Calculated properties

compound, method, remark, result
LaCd(100) contact to barium zirconate (100), r2SCAN+rVV10 with HSE06 band edges, this method failed a lab check: a barrier's change between two metals on one substrate, electron Schottky barrier 0.280 eV; hole Schottky barrier 4.40 eV
Pm-3n Nb3Ge(100) on Fd-3m YIr2(100), r2SCAN+rVV10, -, work of separation (WoS) 5.43 J/m^2; shortest nearest-neighbour distance across the interface 2.59 Å; work function of Nb3Ge minus that of YIr2 -1.03 eV